Computed values

Compound; Space group; Case; Theory; Remark; Result
YAlCO; R-3m; -2.4% uniaxial strain along [11-20]; SevenNet-l3i5 (machine-learned potential); -; atomic volume 13.4 Å³/atom
As2 Se2 Sn1 Te2; I-4m2; -; r2SCAN meta-GGA; doubtful; density of states within about 0.2 eV of the Fermi energy 0.321 states/eV per atom
magnesium titanium chloride (MgTiCl6); P-3; -; HISS; -; conduction-band effective mass 3.09 m0
Mn-Rh-Pd-Ga compound MnRhPdGa; F-43m; -; GGA-PBEsol; -; frequency of the lowest Γ-point optical mode (negative values denote imaginary frequencies) 155.1 1/cm